Within DFT-r2SCAN, orthorhombic Ga6Fe6Sc in Immm is found to have an ε_2^inter(3 eV) of 14 and an ε_2^inter(5 eV) of 9.2.
BaMgGa2 in P21/m was studied in DFT-r2SCAN, where its ε_2^inter(3 eV) equals 16 and its ε_2^inter(5 eV) equals 4.6.
Within DFT-r2SCAN, orthorhombic In4IrSr in Pmma is found to have an ε_2^inter(3 eV) of 13 and an ε_2^inter(5 eV) of 7.0.
BaSrGaSi in Amm2 was studied in DFT-r2SCAN, where its ε_2^inter(3 eV) equals 12 and its ε_2^inter(5 eV) equals 5.8.
Within DFT-r2SCAN, tetragonal Ga3SrGe in I4mm is found to have an ε_2^inter(3 eV) of 20 and an ε_2^inter(5 eV) of 6.2.
Within DFT-r2SCAN, Nb3Mn2Fe in P4/mmm is found to have an ε_2^inter(0.5 eV) of 55, an ε_2^inter(0.75 eV) of 33, an ε_2^inter(1 eV) of 29, an ε_2^inter(1.25 eV) of 37, an ε_2^inter(1.5 eV) of 39 and an ε_2^inter(2 eV) of 38.
tetragonal Bi2Sr4N in I4/mmm was studied in r²SCAN+rVV10, where its ε_2^inter(3 eV) equals 4.8 and its ε_2^inter(5 eV) equals 6.6.
Within DFT-r2SCAN, orthorhombic In2Rh2Ba in Fddd is found to have an ε_2^inter(3 eV) of 9.5 and an ε_2^inter(5 eV) of 5.5.
La2Ni3 in Cmce was studied in DFT-r2SCAN, where its ε_2^inter(0.5 eV) equals 76, its ε_2^inter(0.75 eV) equals 54, its ε_2^inter(1 eV) equals 35, its ε_2^inter(1.25 eV) equals 37, its ε_2^inter(1.5 eV) equals 31 and its ε_2^inter(2 eV) equals 25.
monoclinic Zn2Pt4Hf3 in C2/m was studied in DFT-r2SCAN, where its ε_2^inter(0.5 eV) equals 67, its ε_2^inter(0.75 eV) equals 47, its ε_2^inter(1 eV) equals 37, its ε_2^inter(1.25 eV) equals 31, its ε_2^inter(1.5 eV) equals 25 and its ε_2^inter(2 eV) equals 15.
hexagonal InPdHf in P-62c was studied in DFT-r2SCAN, where its ε_2^inter(3 eV) equals 14 and its ε_2^inter(5 eV) equals 10.
Zr4Au3 in I4/mmm was studied in DFT-r2SCAN, where its ε_2^inter(3 eV) equals 14 and its ε_2^inter(5 eV) equals 8.6.
Within DFT-r2SCAN, HoWC2 in Pnma is found to have an ε_2^inter(0.5 eV) of 53, an ε_2^inter(0.75 eV) of 38, an ε_2^inter(1 eV) of 23, an ε_2^inter(1.25 eV) of 13, an ε_2^inter(1.5 eV) of 12 and an ε_2^inter(2 eV) of 19.
Within DFT-r2SCAN, tetragonal Hf2MgScN in P4/mmm is found to have an ε_2^inter(0.5 eV) of 1.7, an ε_2^inter(0.75 eV) of 5.7, an ε_2^inter(1 eV) of 15, an ε_2^inter(1.25 eV) of 28, an ε_2^inter(1.5 eV) of 24 and an ε_2^inter(2 eV) of 15.
Ag4TeS4 in I4/m was studied in DFT-r2SCAN, where its ε_2^inter(0.5 eV) equals 22, its ε_2^inter(0.75 eV) equals 9.5, its ε_2^inter(1 eV) equals 6.1, its ε_2^inter(1.25 eV) equals 3.6, its ε_2^inter(1.5 eV) equals 2.5 and its ε_2^inter(2 eV) equals 2.8.
monoclinic InCu2Si in P21/m was studied in DFT-r2SCAN, where its ε_2^inter(3 eV) equals 14 and its ε_2^inter(5 eV) equals 6.2.
cubic Ga3Ho in Pm-3m was studied in DFT-r2SCAN, where its ε_2^inter(0.5 eV) equals 59, its ε_2^inter(0.75 eV) equals 24, its ε_2^inter(1 eV) equals 17, its ε_2^inter(1.25 eV) equals 30, its ε_2^inter(1.5 eV) equals 43 and its ε_2^inter(2 eV) equals 34.
SrCu2Ga3 in Cmcm was studied in DFT-r2SCAN, where its ε_2^inter(0.5 eV) equals 35, its ε_2^inter(0.75 eV) equals 23, its ε_2^inter(1 eV) equals 24, its ε_2^inter(1.25 eV) equals 40, its ε_2^inter(1.5 eV) equals 36 and its ε_2^inter(2 eV) equals 29.
Within DFT-r2SCAN, Sc6IrZn5 in Cmmm is found to have an ε_2^inter(0.5 eV) of 49, an ε_2^inter(0.75 eV) of 19, an ε_2^inter(1 eV) of 13, an ε_2^inter(1.25 eV) of 18, an ε_2^inter(1.5 eV) of 20 and an ε_2^inter(2 eV) of 17.
Within DFT-r2SCAN, monoclinic Au5Ag5Mg2 in C2/m is found to have an ε_2^inter(0.5 eV) of 101, an ε_2^inter(0.75 eV) of 64, an ε_2^inter(1 eV) of 29, an ε_2^inter(1.25 eV) of 16, an ε_2^inter(1.5 eV) of 9.7 and an ε_2^inter(2 eV) of 4.6.
La2MgIn in Fm-3m was studied in DFT-r2SCAN, where its ε_2^inter(3 eV) equals 11 and its ε_2^inter(5 eV) equals 4.7.
Within DFT-r2SCAN, orthorhombic RhSrAs2 in Imm2 is found to have an ε_2^inter(0.5 eV) of 12, an ε_2^inter(0.75 eV) of 11, an ε_2^inter(1 eV) of 18, an ε_2^inter(1.25 eV) of 14, an ε_2^inter(1.5 eV) of 12 and an ε_2^inter(2 eV) of 12.
Within DFT-r2SCAN, Ta2RuPt in I4/mmm is found to have an ε_2^inter(3 eV) of 21 and an ε_2^inter(5 eV) of 11.
Within DFT-r2SCAN, Ba2Pd6ZnB in R-3m is found to have an ε_2^inter(0.5 eV) of 16, an ε_2^inter(0.75 eV) of 17, an ε_2^inter(1 eV) of 23, an ε_2^inter(1.25 eV) of 22, an ε_2^inter(1.5 eV) of 19 and an ε_2^inter(2 eV) of 25.